| compound | system | method | remark | result |
|---|---|---|---|---|
| W (110), bare | reaction [C4H9S]* + SiH3(NiPr2) → NiPr2* + [C4H9S]SiH3 (SiH3(NiPr2) = (diisopropylamino)silane) at a full inhibitor layer of butanethiol (bound by BuSH → C4H9S* + ½ H2; 6.1 per nm²), 1.48 nm² cell, gas at 10 Pa | transition-state theory on r2SCAN+rVV10 | not checked against measurements; from a constrained structure, not a true saddle; the final products' energy is unknown; with estimated vibrations | log₁₀ of the net reaction rate per surface site (s⁻¹) at 150 °C, side reactions ignored -88.7; log₁₀ of the net reaction rate per surface site (s⁻¹) at 250 °C, side reactions ignored -72.0; log₁₀ of the net reaction rate per surface site (s⁻¹) at 350 °C, side reactions ignored -60.7 |
| aminated monoclinic HfO2(001) surface with 3.8 NH2 and 3.8 OH groups per nm² (all in bridging sites) | reaction C4H9S* + H* → BuSH at a full inhibitor layer of butanethiol (bound by BuSH + NH2* → C4H9S* + NH3; 3.8 per nm²), 1.06 nm² cell | transition-state theory on HSE06-D3(BJ)//r2SCAN+rVV10 | r2SCAN+rVV10 missed its lab check on layers' densities and losses; a lower path may exist; the slab has a lower form | log₁₀ of the net reaction rate per surface site (s⁻¹) at 150 °C, side reactions ignored -3.7; log₁₀ of the net reaction rate per surface site (s⁻¹) at 250 °C, side reactions ignored 0.7; log₁₀ of the net reaction rate per surface site (s⁻¹) at 350 °C, side reactions ignored 3.5; log₁₀ of the net reaction rate per surface site (s⁻¹) at 450 °C, side reactions ignored 5.4 |
| Cu (111), bare | reaction Ru(tmm)(CO)3 → Ru(CO)3* + tmm* (Ru(tmm)(CO)3 = tricarbonyl(trimethylenemethane)ruthenium) at a full inhibitor layer of 2,2,6,6-tetramethyl-3,5-heptanedione (enol) (bound by Hthd → C11H19O2* + ½ H2; 1.3 per nm²), 1.48 nm² cell, gas at 10 Pa | transition-state theory on r2SCAN+rVV10 | not checked against measurements; a higher saddle may lie on the way; from a constrained structure, not a true saddle; the inhibitors move aside, over an unknown barrier; the product can fall back, so it assumes a further step that takes 1 s; the top may be a constrained point on the way into the layer; with estimated vibrations | log₁₀ of the net reaction rate per surface site (s⁻¹) at 150 °C, side reactions ignored 1.9; log₁₀ of the net reaction rate per surface site (s⁻¹) at 250 °C, side reactions ignored -0.1; log₁₀ of the net reaction rate per surface site (s⁻¹) at 350 °C, side reactions ignored -2.1 |
| methylated amorphous SiO2 (a model of SiOCH), with 2.8 Si-CH3 and 1.4 OH per nm² | reaction [C7H18NO2Si]* + Ru(tmm)(CO)3 → [C7H18NO2Si]Ru(tmm)(CO)2* + CO (Ru(tmm)(CO)3 = tricarbonyl(trimethylenemethane)ruthenium) at a full inhibitor layer of (3-aminopropyl)triethoxysilane (bound by APTES + H* → SiC7H18NO2* + C2H6O; 0.7 per nm²), 1.45 nm² cell, gas at 10 Pa | transition-state theory on r2SCAN+rVV10 | not checked against measurements; an unconfirmed saddle; one patch of a glass that a learned potential made; the slab may have a lower form; with estimated vibrations | log₁₀ of the net reaction rate per surface site (s⁻¹) at 150 °C, side reactions ignored -15.4; log₁₀ of the net reaction rate per surface site (s⁻¹) at 250 °C, side reactions ignored -12.6; log₁₀ of the net reaction rate per surface site (s⁻¹) at 350 °C, side reactions ignored -10.6 |
| Ru (0001), bare | reaction C6H9* + H2O → BuCCH + OH* at a full inhibitor layer of 1-hexyne (bound by BuCCH → C6H9* + ½ H2; 6.3 per nm²), 1.57 nm² cell, gas at 10 Pa | transition-state theory on rev-vdW-DF2//r2SCAN+rVV10 | r2SCAN+rVV10 missed its lab check on layers' densities and losses; a higher saddle may lie on the way; a lower path may exist; other bonds change too; the loss may only thin the layer | log₁₀ of the net reaction rate per surface site (s⁻¹) at 150 °C, side reactions ignored -16.5; log₁₀ of the net reaction rate per surface site (s⁻¹) at 250 °C, side reactions ignored -11.6; log₁₀ of the net reaction rate per surface site (s⁻¹) at 350 °C, side reactions ignored -8.7; log₁₀ of the net reaction rate per surface site (s⁻¹) at 450 °C, side reactions ignored -7.2 |
| Mo (110), bare | reaction HfCp2Me2 → Hf(C5H5)2Me* + Me* (HfCp2Me2 = bis(cyclopentadienyl)dimethylhafnium), 1.12 nm² cell, gas at 10 Pa | transition-state theory on rev-vdW-DF2//r2SCAN+rVV10 | this method missed its lab check on sticking probabilities; a higher saddle may lie on the way; a lower path may exist; other bonds change too; the adsorbed molecule has a nearly broken bond; the product can fall back, so it assumes a further step that takes 1 s | log₁₀ of the net reaction rate per surface site (s⁻¹) at 150 °C, side reactions ignored 2.4; log₁₀ of the net reaction rate per surface site (s⁻¹) at 250 °C, side reactions ignored 1.9; log₁₀ of the net reaction rate per surface site (s⁻¹) at 350 °C, side reactions ignored 1.3; log₁₀ of the net reaction rate per surface site (s⁻¹) at 450 °C, side reactions ignored -0.6 |
| clean (100) surface of TiN | reaction [C6H6N]* + Ru(cymene)(chd) → [C6H6N]Ru(cymene)* + chd (Ru(cymene)(chd) = (1,3-cyclohexadiene)(p-cymene)ruthenium) at a full inhibitor layer of aniline (bound by aniline → C6H6N* + ½ H2; 4.5 per nm²), less one molecule per cell,, 1.78 nm² cell, gas at 10 Pa | transition-state theory on rev-vdW-DF2//r2SCAN+rVV10 | not checked against measurements; a spectator ligand has slipped on or left its metal; an unconfirmed saddle; its electronic state is in doubt; with estimated vibrations | log₁₀ of the net reaction rate per surface site (s⁻¹) at 150 °C, side reactions ignored -26.4; log₁₀ of the net reaction rate per surface site (s⁻¹) at 250 °C, side reactions ignored -21.8; log₁₀ of the net reaction rate per surface site (s⁻¹) at 350 °C, side reactions ignored -18.7 |
| Pt (111), bare | reaction Hf(NMe2)4 → C8H23HfN4* + H* (by C-H scission; Hf(NMe2)4 = tetrakis(dimethylamido)hafnium) at a full inhibitor layer of butylphosphonic acid (bound by BuPO3H2 → PC4H10O3* + ½ H2; 4.8 per nm²), less one molecule per cell,, 1.67 nm² cell, gas at 10 Pa | transition-state theory on optB88-vdW//r2SCAN+rVV10 | not checked against measurements; other bonds change too; the reference layer relaxed to a lower form; with estimated vibrations | log₁₀ of the net reaction rate per surface site (s⁻¹) at 150 °C, side reactions ignored -13.2; log₁₀ of the net reaction rate per surface site (s⁻¹) at 250 °C, side reactions ignored -11.7; log₁₀ of the net reaction rate per surface site (s⁻¹) at 350 °C, side reactions ignored -10.8 |
| disordered RuO2 layer on Ru(0001), with 3.8 OH per nm² (a model of ruthenium's native oxide) | reaction O-H* + Mo(NtBu)2(NMe2)2 → O-Mo(NtBu)2(NMe2)* + HNMe2 (Mo(NtBu)2(NMe2)2 = bis(tert-butylimido)bis(dimethylamido)molybdenum), 1.57 nm² cell, gas at 10 Pa | transition-state theory on optB88-vdW//r2SCAN+rVV10 | r2SCAN+rVV10 missed its lab check on sticking probabilities; a lower path may exist; includes a change of the surface's moments; its electronic state is in doubt; one patch of a glass that a learned potential made | log₁₀ of the net reaction rate per surface site (s⁻¹) at 150 °C, side reactions ignored 4.0; log₁₀ of the net reaction rate per surface site (s⁻¹) at 250 °C, side reactions ignored 4.1; log₁₀ of the net reaction rate per surface site (s⁻¹) at 350 °C, side reactions ignored 4.1; log₁₀ of the net reaction rate per surface site (s⁻¹) at 450 °C, side reactions ignored 4.0 |
| Si(110), with one H on each top Si atom | reaction Si-H* + MoCl5 → Si-Cl* + MoHCl4, 1.25 nm² cell, gas at 10 Pa | transition-state theory on r2SCAN+rVV10 | this method missed its lab check on sticking probabilities | log₁₀ of the net reaction rate per surface site (s⁻¹) at 150 °C, side reactions ignored -6.6; log₁₀ of the net reaction rate per surface site (s⁻¹) at 250 °C, side reactions ignored -5.5; log₁₀ of the net reaction rate per surface site (s⁻¹) at 350 °C, side reactions ignored -4.7; log₁₀ of the net reaction rate per surface site (s⁻¹) at 450 °C, side reactions ignored -4.0 |